Computed values

formula & system & functional & remark & Arrhenius parameter E$_{a}$ of molecular desorption at 250 °C [eV] & base-10 logarithm of the rate constant for desorption of the intact molecule in s⁻¹ at 150 °C & base-10 logarithm of the rate constant for desorption of the intact molecule in s⁻¹ at 250 °C & base-10 logarithm of the rate constant for desorption of the intact molecule in s⁻¹ at 350 °C \\
\hline
non-crystalline HfO$_{2}$ with 6.7 surface OH groups per square nanometer & trichloro(cyclopentadienyl)hafnium adsorbed on a full inhibitor layer of butanethiol (bound by BuSH + OH* → C4H9S* + H2O; 3.3 per nm²), less one molecule per cell,, supercell area of 1.19 nm² & transition-state theory on rev-vdW-DF2//r2SCAN+rVV10 & not checked against measurements; one patch of a glass that a learned potential made; with estimated vibrations & 1.31 & 2.8 & 5.8 & 7.8 \\